Simulation summary

crystal, space group, method, average distance between Ir and its 8 nearest neighbours [Å]
Ti3Co2IrAl6, Cmmm, r²SCAN, 2.520
Ti₃Mn₃IrRh₂Sn₃, "Imm2, orthorhombic", r²SCAN, 2.680